Calculated properties

According to HSE, a Ge dangling bond (backed by three Ge) near the interface of GeO2 on Ge(001) (1.5 Å into the Ge from interface 2, total charge -1, reaction: Ge-H + H in a bond of the channel → bare Ge + H2) (remark: one path at one site in one model; the bonds that change differ from those named; may include a change elsewhere in the stack; not checked against measurements) has an energy of the initial state relative to the neutral dangling bond alone, H2 in the gas and an electron at the conduction edge of Ge of -0.10 eV and an energy of the transition state relative to the neutral dangling bond alone, H2 in the gas and an electron at the conduction edge of Ge of 1.24 eV.